formula	functional	remark	result
one Zr atom on a free-standing octahedral (1T) HfSe2 monolayer missing one Se atom from the upper face and a nearest Se atom from the lower face	r2SCAN+rVV10	not checked against measurements; the empty opening is metastable; assumes that the spin changes freely	barrier to pass through the sheet from where it lands 1.17 eV; barrier to pass through the sheet from its deepest site 1.22 eV
Sr single atom + 2 V_S2 (adjacent columns) in free-standing 1H-MoS2 monolayer	r2SCAN+rVV10	not checked against measurements; assumes that the spin changes freely	barrier to pass through the sheet from where it lands 4.69 eV
single Ta adatom on free-standing pristine monolayer 1H-MoS2 under 2% biaxial tensile strain	RPBE on r2SCAN+rVV10 geometries	not checked against measurements; a trap on the path costs more to leave	barrier to pass through the sheet from where it lands 0.78 eV
one Cd atom on free-standing graphene with a six-atom hole (one ring) whose 6 rim atoms each carry one F	rev-vdW-DF2 on r2SCAN+rVV10 geometries	not checked against measurements	barrier to pass through the sheet from where it lands 3.07 eV
single Ti adatom on free-standing pristine monolayer 1H-WSe2 under 4% biaxial tensile strain	rev-vdW-DF2 on r2SCAN+rVV10 geometries	not checked against measurements; may not be converged; a trap on the path costs more to leave; assumes that the spin changes freely; this method shows no barrier at that structure	barrier to pass through the sheet from where it lands -0.16 eV
one Ga atom on free-standing monolayer 1H-MoTe2 with two Te vacancies, one in each face and as close as they can be	HSE06+rVV10 on r2SCAN+rVV10 geometries	not checked against measurements; a trap on the path costs more to leave; leaving the opening costs more	barrier to pass through the sheet from where it lands 0.27 eV
single Re atom on suspended single-layer 1T-HfS2 with one V_S in the top face	r2SCAN+rVV10	not checked against measurements	barrier to pass through the sheet from where it lands (from above) 1.65 eV; barrier to pass through the sheet from where it lands (from below) 2.09 eV